Simulation summary

| Compound | Case | Theory | Remark | Result |
|---|---|---|---|---|
| bare Al(111) | band of the C-C stretch of CH3 bonded to C (mixed with the wag of CH2 bonded to C and Ru; rock of CH2 bonded to C and Ru; the higher in wavenumber of 2 such; one mode per cell) at the reacting site after the step Ru(dmbd)(CO)3 → Ru(dmbd)(CO)2* + CO* (dmbd = 2,3-dimethylbutadiene), 1.1 nm² cell | r2SCAN+rVV10 | the product may have lower forms | average length of the bonds undergoing the stretching vibration 1.497 angstrom; bond-projected interatomic force constant in Cartesian coordinates 20.5 eV/Å²; contribution of the assigned motion to the band 32 % |
| amorphous InGaZnO<sub>4</sub> slab bearing 6.9 OH per square nanometer of surface | band of the O-H stretch of weakly hydrogen-bonded OH bonded to Ga and In (one mode per cell) at the reacting site after the step O-H* + Si2Cl6 → O-Si(SiCl3)Cl2* + HCl (SiCl3 = trichlorosilyl), simulation cell of 1.2 nm² | rev-vdW-DF2 | one small patch, and a learned potential made the glass; the product may have lower forms | average length of the bonds undergoing the stretching vibration 0.978 angstrom |